DFT results

When HfTi₂O [Cmmm] is calculated with r2SCAN, the stiffness coefficient c11 is 292 GPa, the stiffness coefficient c12 is 86.5 GPa, the stiffness coefficient c13 is 59.7 GPa, the stiffness coefficient c22 is 345 GPa, the stiffness coefficient c23 is 97.4 GPa and the stiffness coefficient c33 is 335 GPa.